Simulation summary

## Lu2MoFe3 (R-3m)
DFT (r2SCAN) results
atomic volume: 16.5 Å³/atom

## tetragonal Se1 Ta1 (I4/mmm)
r2SCAN+rVV10 results
atomic volume: 21.2 Å³/atom

## monoclinic F4 Ge1 Zn1 (P2$_{1}$)
DFT (r2SCAN) results
atomic volume: 15.3 Å³/atom

## CuNiCoSnS4 (P1)
r2SCAN+rVV10 results
atomic volume: 18.8 Å³/atom

## MnFeNi2B2 (P-42m)
DFT (PBEsol) results
atomic volume: 8.6 Å³/atom

## SrW3 (Cmcm)
DFT (r2SCAN) results
atomic volume: 26.5 Å³/atom

## ZrTi3Mo2Fe12 (P-62m)
DFT (r2SCAN) results
atomic volume: 13.5 Å³/atom

## triclinic Hf1 In1 Te5 Y1 (P1)
r2SCAN+rVV10 results
atomic volume: 34.5 Å³/atom